Simulation summary

HSE run on GaPt2Mg4Si (space group P-6m2) finished: calculated band gap = 0.00 eV